First-principles data

According to rev-vdW-DF2, formation of cyclo[CH2CH2CHCHCH]* and H* from cyclo[CH2CH2CH2CHCH]* on the Ru(10-11) facet has a TS C···H distance (bond cleavage) of 1.55 Å, an absolute value of the transition-state imaginary frequency, frozen slab of 879 cm⁻¹, a Bader charge on the adsorbate in the transition state (net) of -0.35 e and a ZPE correction to E_a,fwd of -0.18 eV.
At the rev-vdW-DF2 level, the reaction CH2* → CH* + H* on Mo(321) shows a TS C···H distance (bond cleavage) of 1.46 Å, an absolute value of the transition-state imaginary frequency, frozen slab of 799 cm⁻¹, a Bader charge on the adsorbate in the transition state (net) of -1.05 e and a ZPE correction to E_a,fwd of -0.11 eV.